First-principles data

r2SCAN meta-GGA predicts that Ga<sub>5</sub>Ir<sub>2</sub>Sc<sub>5</sub> [Immm, No. 71] has a real part of the dielectric function at 633 nm of 4.4 and an ε<sub>2</sub> at 633 nm of 19.
r2SCAN meta-GGA predicts that AsBaO<sub>6</sub>Pd [P312, No. 149] has a wavelength of the reflectance dip of 720 nm and a dip reflectance of 9 %.